compound, case, functional, remark, result
SiO2 on (1-100) 4H-SiC, O atom (bonded to 2 Si at 1.63 to 1.65 Å with an angle of 123°; 3.4 Å from the defect's centre; 0.3 Å into the amorphous SiO2 from the interface) at interstitial H (charge 0; spin moment 1 μB; 0.1 Å into the 4H-SiC from the interface) in a stack, PBEsol ΔSCF on HSE06 geometries, atoms' shifts narrowly missed their lab check; one small model of the interface, initial-state component of the O 1s CLS vs. the same atom in the defect-free cell -0.02 eV; final-state contribution to the O 1s core-level shift relative to the same atom without the defect 0.01 eV
"hydroxylated hexagonal La2O3(0001), with 10.0 OH per nm²", "O atom (bonded to C, and to La of the surface; accepting an H bond from O) of intact adsorbed HCOOH, coverage 0.83 per nm²", r2SCAN ΔSCF on r2SCAN+rVV10 geometries, "not checked against measurements; one of several forms of this termination; the surface is metastable, as it has a lower form; at best metastable, as a reacted form is lower; a bond of the surface opens", initial-state contribution to the oxygen 1s chemical shift from oxygen bonded to carbon in HCOOH vapour -2.37 eV
silicon (100) surface in the 2×1 reconstruction with one fluorine atom bonded to each dimer atom, "O atom (in O2Ru; bonded to Ru) of reacted RuO4 (split into O2Ru (on Si) and 2 × O (on Si)), adsorption density 0.85 nm⁻²", r2SCAN ΔSCF on r2SCAN+rVV10 geometries, not checked against measurements; other products may be lower, initial-state contribution to the oxygen 1s chemical shift from oxygen bonded to ruthenium in RuO4 vapour 0.59 eV
"dried amorphous SiO2 substrate with exposed, strained silicon sites and 1.4 × 10¹⁴ free OH groups per cm²", "O atom (bonded to O, and to Si of the surface) of intact adsorbed O3, adsorption density 0.69 nm⁻²", r2SCAN ΔSCF on r2SCAN+rVV10 geometries, "not checked against measurements; one small patch, and a learned potential made the glass; the surface is metastable, as it has a lower form", O 1s BE shift due to initial-state effects (reference: O attached to one O in an isolated O3 molecule) -0.32 eV
ZrO2/SiO2 on Si(001), O atom (bonded to 2 Si at 1.65 to 1.66 Å with an angle of 142°; 3.0 Å from the defect's centre; 0.1 Å into the Si from the Si/SiO2 interface at the channel's upper face) at interstitial H (charge 0; spin moment 1 μB; 1.3 Å into the amorphous SiO2 from the Si/SiO2 interface at the channel's upper face) in a stack, PBEsol ΔSCF on HSE06 geometries, atoms' shifts narrowly missed their lab check; one small model of the interface; includes this model's interface dipole, ground-state part of the O 1s core-level binding-energy shift vs. the average line in defect-free a-SiO2 on the channel's upper face 0.09 eV; final-state ΔE_B of O 1s relative to the mean line in amorphous SiO2 on the channel's upper surface without the defect -1.09 eV
"β-Si3N4(0001) (6.0 NH2/nm², 6.0 NH/nm²)", "O atom (in C3NiO3; bonded to C; one of 3 alike) of the adsorbed product of the step Ni(CO)4 → Ni(CO)3* + CO, adsorption density 0.67 nm⁻²", r2SCAN ΔSCF on r2SCAN+rVV10 geometries, not checked against measurements; the product may have lower forms, initial-state contribution to the oxygen 1s chemical shift from oxygen bonded to carbon in Ni(CO)4 vapour -1.64 eV
"TiN(111), with a full layer of NH in the places of the next N", "O atom (bonded to C) of intact adsorbed CO, coverage 1.08 per nm²", r2SCAN ΔSCF on r2SCAN+rVV10 geometries, not checked against measurements; an idealized termination; a bond of the surface opens, "O 1s BE shift, initial-state part (adsorbate-free surface WF added, reference: O bonded to C in gas-phase CO) -2.08 eV"